MS2 predicts that hexagonal Nb2HfC (P63/mmc, no. 194) has a density of electronic states g(E) within roughly 0.2 eV on either side of the Fermi level of 0.964 states/eV per atom.